When near-interface regular Zn–O bond, a-Al<sub>2</sub>O<sub>3</sub> on a-InGa<sub>3</sub>Zn<sub>2</sub>O<sub>8</sub> (0.5 Å into the amorphous InGa3Zn2O8 from interface 2, total charge 0, reaction: among the atoms of Zn-O + H2O, a step that breaks O-Al, Al-O and O-H and forms In-O, O-Al and O-H) is calculated with DFT (r2SCAN) (remark: one path at one site in one model; a more direct path may be much lower; not checked against measurements), the saddle-point energy relative to the neutral site and H<sub>2</sub>O at infinite separation is 0.56 eV. We ran hybrid DFT (HSE06) on a normal Si-Si bond near the interface between SiO<sub>2</sub> and Si<sub>0.75</sub>Ge<sub>0.25</sub>(001) strained to the Si lattice constant (1.6 Å into the Si0.75Ge0.25 from interface 1, total charge 0, reaction: among the atoms of Si-Si + H2O, a step that breaks Si-Si and O-H and forms Si-O, Si-H and Si-O) (remark: one path at one site in one model; a more direct path may be much lower; not checked against measurements) and found that its saddle-point energy relative to the neutral site and H<sub>2</sub>O at infinite separation is 2.40 eV. We ran hybrid DFT (HSE06) on a regular Zr-O bond near the interface of amorphous ZrO2 on amorphous SiO2 (2.1 Å into the amorphous ZrO2 from interface 1, total charge 0, reaction: Zr-O + H2O → Zr-OH + H-O) (remark: one path at one site in one model; the bonds that change differ from those named; an end point may not be fully relaxed; may include a change elsewhere in the stack; more than one step, with one saddle converged; not checked against measurements) and found that its saddle-point energy relative to the neutral site and H<sub>2</sub>O at infinite separation is 1.61 eV. When an O vacancy near the interface of Si4O5N2 on Si(001) (0.3 Å into the amorphous Si4O5N2 from interface 1, total charge 0, reaction: Si-Si + H2O → Si-OH + H-Si) is calculated with DFT (r2SCAN) (remark: one path at one site in one model; an end point may not be fully relaxed; more than one step, with one saddle converged; not checked against measurements), the saddle-point energy relative to the neutral site and H<sub>2</sub>O at infinite separation is 1.51 eV.